Calculated properties

Crystal & Space group & Case & Theory & Remark & Result \\
\hline
the reaction CH3CHCHC* → CH3CCHC* + H* on Ru(10-15) & - & - & RPBE//rev-vdW-DF2 & - & reaction barrier measured from the adsorbed reactant 0.34 eV \\
fluorinated monoclinic HfO2(001), with 7.6 bridging F per nm², after adsorbing 0.9 HF per nm² & - & 1.05 nm² cell & r2SCAN+rVV10 & from a provisional projection; the starting surface has a lower form & ⟨ICOHP⟩ of F–Hf bonds, added F bound to 1 Hf -6.86 eV; ⟨ICOBI⟩(F–Hf), added F, CN_Hf = 1 0.80 \\
InGaZnO$_4$:Si (R3m, 11.1% substitution on the In site, [Si] = 1.4×10²¹ cm⁻³) & - & crystal with separate Ga and Zn layers, neutral dopants in a periodic supercell, undoped r2SCAN lattice parameters, without SOC & LAK on r2SCAN geometries & the same calculation in HSE06 missed its lab check & Drude effective mass in the c direction of the dopant-free host with the same number of electrons in rigid bands 0.518 m0; free-carrier optical mass for light polarized perpendicular to c (rigid-band host, equal electron concentration) 0.444 m0 \\
ScF$_3$ (bulk) & Pm-3m & etch reaction ScF3(s) + 2 HCOOH(g) → ScF(HCOO)2(g) + 2 HF(g) & HSE06-D3(BJ)//r2SCAN+rVV10 & only r2SCAN+rVV10 has a lab check's verdict & net reaction energy per atom removed 3.23 eV \\